formula  space group  case  functional  remark  result
bare Mo(110)  -  C atom (bonded to 2 H, N and C; one of 4 alike) of intact adsorbed SiH2(NEt2)2, coverage 0.65 per nm²  RPBE ΔSCF on r²SCAN+rVV10 geometries  not checked against measurements; at best metastable, as a reacted form is lower  core-level C 1s binding-energy shift (relative to C bonded to 2 H, N and C in gaseous SiH2(NEt2)2, after adding the adsorbate-free surface's work function) -0.90 eV
zinc-blende GaSb  -  Cu in an interstitial position (Cu<sub>i</sub>), BTE-RTA, T = 300 K, q = +1, n<sub>def</sub> = 1e20 cm⁻³, carrier-phonon scattering not included  PBEsol (partly with r²SCAN force constants) + T-matrix and Boltzmann transport  the same calculation in r2SCAN missed its lab check on dopants that give free carriers; the defect's scattering is probably a little low; the host's gap nearly or wholly closes in this functional  phonon frequency (below which 50% of the heat is carried) 0.96 THz; phonon mean free path (below which 50% of the heat is carried) 430 nm
amorphous InGaZnO_x (In/Ga/Zn molar ratio 1/4/1)  -  O atom (of a hydroxyl; neighbours Ga at 1.97 Å (which has 5 O), In at 2.15 Å (6 O), Zn at 2.21 Å (5 O); H at 0.997 Å; 1.0 Å from the defect) at interstitial H (charge +1; as a hydroxyl; nearest metals Zn at 2.5 Å, Ga at 2.6 Å, In at 2.6 Å, Ga at 2.8 Å and Ga at 2.8 Å), 1 eV broadening applied, energy calibrant: measured ZnO peak  r²SCAN with half a core hole  such values missed their lab check; a learned potential made the glass; includes a lasting rearrangement of the glass  onset of the O K-edge absorption (where the cross-section reaches 0.25 Mb) 533.54 eV; centroid of the O K-edge absorption (over 528 to 548 eV) 540.42 eV; peak energy of the O K-edge absorption (1st of 2 peaks) 534.5 eV; peak energy of the O K-edge absorption (2nd of 2 peaks) 539.8 eV
tetragonal TiPbO<sub>3</sub>  P4mm, tetragonal  Li-for-Ti substitution (LiTi), optimal growth conditions for doping, Li at -2.95 eV and Ti at -8.05 eV on a chemical-potential scale where the pure elements are 0  r²SCAN with HSE06 band edges  not checked against measurements  formation energy with Fermi level at valence band top (charge -3) 4.49 eV; formation energy with Fermi level in mid gap -0.10 eV